Calculated properties

| Crystal | System | Method | Remark | ¹⁷O quadrupolar coupling constant C_Q [MHz] | Quadrupole asymmetry parameter η |
|---|---|---|---|---|---|
| amorphous-phase InGaZnO4 | O atom (neighbours Ga at 1.94 Å (which has 3 O), Zn at 1.94 Å (5 O), In at 2.18 Å (6 O), In at 2.20 Å (6 O); 3.75 Å from the defect) at an O vacancy holding one H (charge -1; as H on metal; the missing O was bonded to 1 In, 2 Ga and 1 Zn; nearest metals Ga at 2.0 Å, Zn at 2.0 Å, Ga at 2.2 Å, In at 2.4 Å and Zn at 3.3 Å) | LAK on r2SCAN geometries | such values missed their lab check; a learned potential made the glass; it may ionize in a larger cell; metals trap two of the electrons, and in HSE06 such forms are almost never as stable as charge +1 | -2.28 | 0.58 |